Computed values

compound	symmetry	case	theory	remark	formation energy per atom [eV per atom]	lab value
KGa6 intermetallic	Pm-3m	-	DFT-PBEsol	-	0.08	-
vanadium selenide (V3Se)	I-42m	-	DFT-PBEsol	-	-0.33	-
Cr4Ga	I4/m	-	DFT-r2SCAN	doubtful: it includes the strain energy of another functional's geometry	0.37	-
Sc2Sb4O8BrCl	I4/mmm	-	DFT-r2SCAN	-	-2.16	-
iron indium nitride (Fe6In2N)	Fm-3m	-	MACE-MPA-0 (machine-learned potential)	-	0.07	-
Sc4AuNi2Zn intermetallic	R-3m	-	r2SCAN+rVV10	-	-0.53	-
IrNi2Ge4	R-3m	-	DFT-PBEsol	-	-0.29	-
zinc phosphide (ZnP2)	R3m	-	DFT-HSE06	doubtful: it includes the strain energy of another functional's geometry	0.22	ZnP2 (phase not stated): formation enthalpy = -101.7 kJ/mol, or -0.3513 eV/atom (298 K, relative to white phosphorus)
magnesium cobalt silicide (Mg2Co2Si3)	C2/m	-	PET-OMat-S (machine-learned potential)	-	-0.37	-
Mg2In3MnS8	R-3m	-	DFT-r2SCAN	-	-1.04	-
YNb2Al4 intermetallic	I4/mmm	-	DFT-PBEsol	-	-0.43	-
Na3BrI2	Cc	P1 order with 56% unlike pairs	DFT-PBEsol	-	-1.41	-
Ti5Cr intermetallic	Cmmm	-	DFT-r2SCAN	-	0.08	-
titanium germanide (Ti2Ge)	I4/mcm	-	RPA@r2SCAN	-	-0.59	-
Pd4Ni3Sn2	C2/m	-	DFT-PBEsol	-	-0.31	-
magnesium mercury zinc selenide (MgHgZn3Se5)	Imm2	-	PET-MAD-S 1.6 (machine-learned potential)	-	-0.86	-
hafnium niobium oxide (HfNbO4)	I-4m2	-	r2SCAN+rVV10	doubtful: it includes the strain energy of another functional's geometry	-3.29	-
La4O4IBr3	I4mm	-	rev-vdW-DF2	-	-3.23	-
β-RbCuC2	-	-	DFT (LDA)	-	0.43	-
Mn2Al intermetallic	I4/mmm	-	DFT-PBEsol	-	-0.29	-
lanthanum zirconium niobium oxide (LaZrNbO6)	P-31c	-	DFT-HSE06	-	-3.32	-
CrPt	Pmma	-	DFT-HSE06	not the ground state; doubtful: it includes the strain energy of another functional's geometry	0.37	-
PdV2S2Se4	C2/m	-	rVV10	-	-0.59	-
MgLi2SiS2Se2	C2	-	DFT (LDA)	-	-1.17	-